formula	space group	theory	result
cubic UPt4Au	F-43m	r2SCAN	largest local moment 1.98 Bohr magnetons; Js 0.00 T; spin polarization ratio at the Fermi energy (absolute value) 0.00 %; energy by which FM order is favored over the best competing order -8 meV per magnetic atom
rhombohedral Ni13Rh2O16	R-3m	r2SCAN+U	net magnetization 0.06 μB/atom
triclinic Cu8HgCd15In7BS32	P1	r2SCANh	E_form -0.71 eV atom⁻¹
Tl4ZrS4	P-1	r2SCAN+rVV10	mass density 7.27 g/cm^3; E_hull (compound itself excluded from the hull) -23 meV atom⁻¹; cohesive energy 4.03 eV atom⁻¹